Calculated properties

LDA predicts that Al2SeS (P3m1, no. 156) (ordered P3m1 structure with 0% unlike-atom pairs) (remark: doubtful: it includes the strain energy of another functional's geometry) has an E − E(P-6m2 order, 33% unlike pairs) of -0.056 meV/atom.
r²SCAN+D3(BJ)-ATM gives In2SeS (P3m1) (P3m1 order with 33% unlike pairs) an E − E(P-6m2 order, 33% unlike pairs) of -0.011 meV/atom.